First-principles data

wurtzite AlN, Ge–B defect pair (Ge<sub>Al</sub>–B<sub>Al</sub>), charge 0, spin 1/2, about C1 symmetry, nucleus: N with 1 B at 1.58 Å, 2 Al at 1.93 to 1.95 Å and 1 Ge at 2.08 Å, 2.08 Å from the atom with the most spin / PBEsol on HSE06 geometries (remark: this charge is never the stable one) / ¹⁴N Fermi contact hyperfine constant 86.6 MHz / axial part b of the ¹⁴N hyperfine interaction (A∥ = a<sub>iso</sub> + 2b) 9.23 MHz / ¹⁴N nuclear quadrupole coupling constant -1.15 MHz / ∫(ρ↑ − ρ↓) dV over the atom's Voronoi cell 0.193 electrons
h-BN (P6<sub>3</sub>/mmc, hexagonal), Si–C defect pair (Si<sub>B</sub>–C<sub>B</sub>), at the measured lattice, charge +1, spin 1/2, about C1 symmetry, nucleus: N with 2 B at 1.41 to 1.44 Å and 1 Si at 1.68 Å, 1.68 Å from the atom with the most spin / DD-PBE0 on HSE06 geometries / ¹⁴N Fermi contact hyperfine constant 16.7 MHz / axial part b of the ¹⁴N hyperfine interaction (A∥ = a<sub>iso</sub> + 2b) 3.65 MHz / ¹⁴N nuclear quadrupole coupling constant -1.36 MHz / ∫(ρ↑ − ρ↓) dV over the atom's Voronoi cell 0.066 electrons